{"compound": "BrHg₂Sb", "space_group": "Pmma, orthorhombic", "method": "r2SCAN+D4", "electron effective mass [m_e]": 0.10}